* anti-Ruddlesden-Popper Ba4Sb2O in I4/mmm: r2SCAN E_f -1.8 eV atom⁻¹
* Th2S3 in Pnma: r2SCAN E_f -2.2 eV atom⁻¹; vs expt.: formation enthalpy = -262 kcal/mol, or -2.272 eV/atom (298 K)
* TiIn in P4/mmm: r2SCAN E_f -0.3 eV atom⁻¹
* HfFeAl in Cmcm: r2SCAN E_f -0.4 eV atom⁻¹
* Ca5Ir19P12 in P-62m: r2SCAN E_f -0.8 eV atom⁻¹
* Tl2MoF6 in P-3m1: r2SCAN+U E_f -2.5 eV atom⁻¹
* MnPt8 in I4/mmm: r2SCAN E_f -0.2 eV atom⁻¹
* Cs2PtAs2 in Cmcm: r2SCAN E_f -0.7 eV atom⁻¹
* GdScO3 in Pnma: HSE06 E_f -3.6 eV atom⁻¹
* W2B in I4/mcm: r2SCAN E_f -0.3 eV atom⁻¹; vs expt.: formation enthalpy = -66.9 kJ/mol (tetragonal, 298 K)
* ScTi2Ga4 in I4/mmm: r2SCAN E_f -0.6 eV atom⁻¹
* Cu7Be in Fm-3m: r2SCAN E_f 0.0 eV atom⁻¹